First-principles data

Compound  Space group  Method  Remark  E_form [eV per atom]
AlZn3Ca2  Cm, no. 8  HSE06  doubtful: it includes the strain energy of another functional's geometry  -0.3
Ti2Se3  R-3  PBEsol  -  -1.2